DFT results

Crystal	System	Method	Remark	Hirshfeld charge on the Co in the product [e]
gas-phase reaction CoCp(CO) + SiH3NHSiH3 → CoH(N(SiH3)2)Cp(CO)	second reactant: a molecular model of an imide bridge; surface modeled: silicon nitride	ωB97X-D3(BJ)	-	0.12
gas-phase oxidative addition of SiH4 to Co(CH2CHCH2)(CO)2 to form CoH(CH2CHCH2)(SiH3)(CO)2	-	ωB97X-D3(BJ)	the bond is only partly broken in the product	-0.04
gas-phase oxidative addition of HI to Co(CO)2(NO) to form CoHI(CO)2(NO)	-	ωB97X-D3(BJ)	spin-contaminated; the path may end in a higher isomer of the product	-0.01
gas-phase reaction CoCp(CO) + SiF(OH)(OSiH3)2 → CoH(OSiF(OSiH3)2)Cp(CO)	second reactant: a molecular model of a silanol beside a fluoride; surface modeled: silica	ωB97X-D3(BJ)	a species has a lower, rearranged form	0.13
gas-phase oxidative addition CoCp(CO) + CH3OH → CoH(CH3O)Cp(CO)	-	ωB97X-D3(BJ)	-	0.11